Computed values

Calculations on KCdPuBr6 [P-31c, trigonal] with r2SCAN+rVV10 yield a minimum Cd–Br interatomic distance of 2.78 Å, a minimum Pu–Br interatomic distance of 2.88 Å and a minimum K–Br interatomic distance of 3.23 Å.

Calculations on Cs2Zn3GeP4 [C222] with r2SCAN+rVV10 yield a minimum Ge–P interatomic distance of 2.38 Å, a minimum Zn–P interatomic distance of 2.45 Å and a minimum Cs–P interatomic distance of 3.60 Å.

With r2SCAN+rVV10, we obtain for Ca2YGaTe5 [Cmc21] a minimum Ga–Te interatomic distance of 2.55 Å, a minimum Y–Te interatomic distance of 3.01 Å and a minimum Ca–Te interatomic distance of 3.19 Å.

Calculations on Na2LaSbS4 [Imma, orthorhombic] with DFT (r2SCAN) yield a minimum Sb–S interatomic distance of 2.78 Å, a minimum La–S interatomic distance of 2.88 Å and a minimum Na–S interatomic distance of 2.91 Å.

Calculations on CaYZn3 [Cmcm] with DFT (r2SCAN) yield a first-neighbor distance r(Zn–Zn) of 2.51 Å, a minimum Ca–Zn interatomic distance of 3.09 Å and a minimum Y–Zn interatomic distance of 3.11 Å.

Calculations on Li3Ce2PuS6 [C2/m, monoclinic] with DFT (r2SCAN) yield a minimum Li–S interatomic distance of 2.72 Å, a minimum Pu–S interatomic distance of 2.80 Å and a minimum Ce–S interatomic distance of 2.84 Å.

With DFT (r2SCAN), we obtain for CuGa2 [I4/mcm, tetragonal] a first-neighbor distance r(Cu–Cu) of 2.45 Å and a minimum Cu–Ga interatomic distance of 2.59 Å.

With r2SCAN+rVV10, we obtain for C10H12N4O5S [P1, triclinic] a minimum H–O interatomic distance of 0.98 Å, a minimum H–N interatomic distance of 1.01 Å, a minimum C–H interatomic distance of 1.09 Å, a minimum C–O interatomic distance of 1.22 Å, a minimum C–N interatomic distance of 1.33 Å and a first-neighbor distance r(C–C) of 1.39 Å.